Calculated properties

crystal	space group	theory	remark	energy of mixing from InGaAl2N4 and InGaAl2P4 in the Pm structure [meV/atom]
Al2 Ga1 In1 N2 P2	Pm	r2SCAN	doubtful: it includes the strain energy of another functional's geometry	229.7
Al2 Ga1 In1 N3 P1	Pm	PBEsol	doubtful: it includes the strain energy of another functional's geometry	248.7